Computed values

W₂Ni₃Si Laves phase
functional: r²SCAN
formation energy from the elements: -0.3 eV atom⁻¹

AgCuPdO₂ [C2/m, No. 12]
functional: r²SCAN
formation energy from the elements: -0.5 eV atom⁻¹